{"compound": "ZnSiN2", "space_group": "R3m, no. 160", "system": "at 5 GPa", "method": "TASK", "calculated Eg [eV]": 1.9}
{"compound": "HfTi3S8", "space_group": "R-3m, no. 166", "method": "DFT (r2SCAN)", "calculated Eg [eV]": 0.0}
{"compound": "CaGe3S4", "space_group": "Pm, no. 6", "system": "(010) biaxial strain, ε = -1.2%", "method": "evGW0@r2SCAN", "calculated Eg [eV]": 1.0}
{"compound": "Ca2Y4SO7", "space_group": "R3m, no. 160", "method": "DSH", "calculated Eg [eV]": 6.0}
{"compound": "CaClI", "space_group": "C2/m, no. 12", "system": "at 0.5 GPa", "method": "HSE06+D3", "calculated Eg [eV]": 5.3}
{"compound": "CdHg4STe4", "space_group": "Imm2, no. 44", "method": "SOGGA", "calculated Eg [eV]": 0.0}
{"compound": "Ba6InGaO10", "space_group": "I-42m, no. 121", "system": "(001) biaxial strain, ε = -1.5%", "method": "hybrid DFT (HSE06)", "calculated Eg [eV]": 0.0}
{"compound": "WSe3", "space_group": "Pbcm, no. 57", "method": "hybrid DFT (HSE06)", "calculated Eg [eV]": 0.5}
{"compound": "NbV5In2", "space_group": "I4/mmm", "method": "DFT-PBEsol", "calculated Eg [eV]": 0.0}
{"compound": "Na3Ca3P2Sb", "space_group": "P-62m, no. 189", "method": "hybrid DFT (HSE06)", "calculated Eg [eV]": 1.3}
{"compound": "CaSi2O5", "space_group": "C2/c", "system": "on the lattice of CaGe2O5", "method": "r2SCANh", "calculated Eg [eV]": 5.4}
{"compound": "NaCl-type MgTe", "method": "M06-SX", "calculated Eg [eV]": 1.3, "experiment": "MgTe (phase not stated): band gap 3.6 eV"}
{"compound": "P2Te5", "space_group": "C2/m, no. 12", "method": "DFT (LDA)", "calculated Eg [eV]": 0.0}
{"compound": "HP-Bi2O3", "space_group": "P31c, no. 159", "system": "biaxially strained by +1.6% in the (0001) plane, cell otherwise fixed", "method": "GW (G₀W₀@r2SCAN)", "calculated Eg [eV]": 2.5, "experiment": "Bi2O3 (phase not stated): band gap 2.8 eV (n-type)"}
{"compound": "InPtAl5", "space_group": "P4/mmm, no. 123", "method": "DFT (LDA)", "calculated Eg [eV]": 0.0}
{"compound": "η-Ti3N2", "space_group": "R-3m, no. 166", "system": "at 5 GPa", "method": "HSE12", "calculated Eg [eV]": 0.0}
{"compound": "BaLaTi2O6", "space_group": "P4/mmm, no. 123", "method": "hybrid DFT (HSE06)", "calculated Eg [eV]": 0.0}
{"compound": "Mg2Hg2S3Se", "space_group": "R3m, no. 160", "system": "(11-20) biaxial strain, ε = -2%", "method": "DFT (r2SCAN)", "calculated Eg [eV]": 0.6}
{"compound": "K2Zn2AsSb", "space_group": "P-6m2, no. 187", "method": "mBJ", "calculated Eg [eV]": 0.7}
{"compound": "SrInSiH", "space_group": "P3m1, no. 156", "method": "GW (G₀W₀@HSE06)", "calculated Eg [eV]": 1.1}
{"compound": "Na3LiZr2Se6", "space_group": "C2/m", "method": "hybrid DFT (HSE06)", "calculated Eg [eV]": 2.1}
{"compound": "PdIn2SnBi", "space_group": "P3m1, no. 156", "system": "lattice parameters set to CuIn2SnBi values", "method": "hybrid DFT (HSE06)", "calculated Eg [eV]": 0.0}
{"compound": "Hf2Se3Te", "space_group": "Cm, no. 8", "method": "DFT (r2SCAN)", "calculated Eg [eV]": 0.2}
{"compound": "ZnAl2O4 spinel", "space_group": "Fd-3m", "system": "-1.5% uniaxial strain along [110]", "method": "DFT (LDA)", "calculated Eg [eV]": 4.2}